Simulation summary

(11-20) InGaPSb surface in R3m, 8.4 Å slab by optB88-vdW → conduction band minimum below the vacuum level 3.92 eV
Mg5S4Te in I-4m2, (100) surface, 4.1 Å film by DFT (LDA) → conduction band minimum below the vacuum level 3.25 eV
ScAlN2 in P4/mmm, (110) surface, 6.5 Å film by DFT (PBE) → conduction band minimum below the vacuum level 2.43 eV
stishovite (silicon(IV) oxide), (110) face, 14.8 Å slab by DFT (LDA) → conduction band minimum below the vacuum level 4.29 eV; vs experiment: SiO2 (amorphous): electron affinity = 0.9 eV (298 K)